First-principles data

DD-r²SCAN predicts that an Al_{Hf}-Al_{Hf} pair in monoclinic HfO2 (N↑ − N↓ equivalent to 1 μB at q = -1 and 0 μB at q = -2, higher-lying local minimum at q = -1) (remark: one charge is never the lowest (negative U); such values missed their lab check) has a vertical emission energy if radiative (electron capture at charge -1) of 3.50 eV.